DFT results

[DFT (PBEsol)] MoW4TaN6 [P3m1], neutral tungsten vacancy defect (site 4 of 4), 48-atom cell, from the pure elements: ΔEf = 1.4 eV